Computed values

cubic Cu1 Pt7 (Fm-3m), Pd at the Cu position, 1 of 4 replaced | PBEsol (remark: doubtful) | substitution energy: 0.54 eV
Ga2 V1 Zr6, (10-10)-cut slab, ~13 Å thick, indexed on the ordered crystal's axes, outermost Ga replaced by Al | optPBE-vdW (remark: doubtful) | magnetic moment per atom: 0.01 μ_B/atom